Calculated properties

| crystal | space group | system | theory | cell volume per atom [Å^3/atom] |
|---|---|---|---|---|
| TiGeO4 | Cmmm | -1.5% uniaxial strain along [001] | BLYP | 10.7 |
| Tl2Se3 | C2/c | - | PET-MAD-S 1.6 (machine-learned potential) | 28.6 |
| SbRh3 | Pm-3m | - | PBEsol | 14.9 |
| La2AgAuIn2Ga4 | C2 | +0.8% biaxial strain in the (001) plane | r2SCAN | 22.4 |
| Pt5Li | C2/m | - | r2SCAN | 14.7 |
| Ru2Al2Ge | P-3m1 | - | MACE-MPA-0 (machine-learned potential) | 15.8 |
| ordered Ba0.25Sr0.75Te | P4/mmm | - | MACE-MPA-0 (machine-learned potential) | 39.6 |
| InAlPAs | R3m | -0.5% biaxial strain in the (0001) plane | N12 | 23.4 |
| Rb4ZnSb2 | R-3m | - | PBEsol | 46.1 |
| CdHg2SnTe4 | I-4 | - | r²SCAN+D3(BJ)-ATM | 37.6 |
| CsKLi2Cl4 | Cmmm | - | MACE-MPA-0 (machine-learned potential) | 30.3 |
| Ba2Y2AgAuSe2Te4 | Amm2 | - | PET-OMAD-S (machine-learned potential) | 28.9 |
| GaAl5N4P2 | P3m1 | - | rMS-RPBEl | 13.6 |
| LaScNi2Ga2 | C2/m | - | PET-OMat-S (machine-learned potential) | 18.5 |
| ordered In0.25Al0.75Sb | P3m1 | - | LDA | 29.6 |
| GdIr2Ga2 | I4/mmm | - | MS-B86bl | 17.8 |
| K2NiF4-type Rb2ZnF4 | - | - | PBEsol | 16.6 |
| MgAg2Al2 | C2/m | - | r²SCAN+rVV10 | 17.2 |
| Mo5W | P4/mmm | - | HSE06 | 15.5 |
| Ag2HgSiS4 | I-42m | - | WC | 21.8 |
| MgHfCu2 | P4/mmm | - | PET-OMat-S (machine-learned potential) | 16.4 |
| ordered Mg0.5Zn0.5O | Cmmm | -1.5% biaxial strain in the (001) plane | rigid-ion Morse (force field) | 12.2 |
| BeZn3Te4 | P-43m | -1.5% biaxial strain in the (001) plane | BLYP+D3(BJ)-ATM | 26.1 |
| CdHOBr | P6_3mc | +1.5% biaxial strain in the (0001) plane | vdW-DF2 | 18.4 |